Simulation summary

compound  system  functional  remark  result
clean Ru(0001) surface  surface Ru atom (bonded to 9 Ru, and to Cl of the adsorbate; level with the adsorbate-free surface's top heavy atom; one of 5 alike) beside reacted SiMeCl3 (split into CH3Cl2Si (on Ru) and Cl (on Ru)), coverage = 0.99/nm2  RPBE ΔSCF on r²SCAN+rVV10 geometries  its lab check passed, but had no case like this; other products may be lower  Ru 3d5/2 binding energy (referenced to the Fermi level, calibrated to one measured line) 279.76 eV; Ru 3d5/2 CLS relative to the substrate component -0.24 eV
clean RuAl(110)  surface Ru atom (bonded to H, 6 Al and 4 Ru, and to C of the adsorbate; 0.1 Å above the adsorbate-free surface's top heavy atom) beside reacted SiMe3(OMe) (split into C3H9OSi (on Al and Ru) and CH3 (on Al and Ru)), coverage = 1.00/nm2  r²SCAN ΔSCF on r²SCAN+rVV10 geometries  its lab check passed, but had no case like this; its calibration, in a metal, may not carry over; other products may be lower  Ru 3d5/2 binding energy (referenced to the Fermi level, calibrated to one measured line) 278.77 eV